BH2Cl(a) → BH2(a) + Cl(a) on the Ru(0001) facet
functional: r²SCAN+rVV10//rev-vdW-DF2
remark: the same calculation in rev-vdW-DF2 missed its lab check
activation barrier from the adsorbed reactant: 0.31 eV
energy of the transition state relative to the gas-phase reactant: -2.71 eV